Computed values

compound & symmetry & theory & onset of direct absorption at 1 per μm [eV] & calculated onset above band gap [eV] & onset of direct absorption at 10 per μm [eV] & direct absorption at 589 nm [per μm] & efficiency of an ideal solar cell 0.5 μm thick by direct absorption [%] \\
\hline
SnOF$_{2}$ & P2$_{1}$ & r2SCAN shifted to the HSE06 gap & 3.41 & 0.26 & 4.98 & 0.00 & 1.8 \\
CaTiO$_{3}$ & R$\bar{3}$ & r2SCAN shifted to the HSE06 gap & 5.46 & 0.03 & 5.61 & 0.00 & 0.0 \\
Na2BaNb2O7 & Imm2 & r2SCAN shifted to the HSE06 gap & 4.53 & 0.66 & 5.15 & 0.00 & 0.0 \\
C3H4CdIN3S & P21/c & r2SCAN+rVV10 shifted to the HSE06 gap & 4.77 & 0.10 & 4.96 & 0.00 & 0.0 \\
C15H16BrNO4 & P21 & r2SCAN+rVV10 shifted to the HSE06 gap & 4.97 & 0.10 & 5.11 & 0.00 & 0.0 \\
Na2SrZn2O4 & C2/m & r2SCAN shifted to the HSE06 gap & 3.41 & 0.12 & 4.35 & 0.00 & 1.6 \\
C$_{16}$H$_{12}$MnN$_{8}$ & C2/c & r2SCAN+rVV10 shifted to the HSE06 gap & 4.01 & 0.19 & 5.78 & 0.00 & 0.1 \\
KLiMgBr$_{4}$ & P2$_{1}$/m & r2SCAN+rVV10 shifted to the HSE06 gap & 5.35 & 0.16 & 6.29 & 0.00 & 0.0 \\
Ba3CaNp2O9 & C2/m & r2SCAN shifted to the HSE06 gap & 3.17 & 0.16 & 5.09 & 0.00 & 2.2 \\
TlGa$_{3}$Cl$_{8}$ & C2/m & r2SCAN+rVV10 shifted to the HSE06 gap & 4.90 & 0.09 & 5.39 & 0.00 & 0.0 \\
Cs2K4Mg2O5 & C2/m & r2SCAN shifted to the HSE06 gap & 3.60 & 0.28 & 4.25 & 0.00 & 0.9 \\
BeIn$_{2}$Br$_{4}$ & P2$_{1}$/m & r2SCAN+rVV10 shifted to the HSE06 gap & 3.33 & 0.12 & 3.75 & 0.00 & 2.0 \\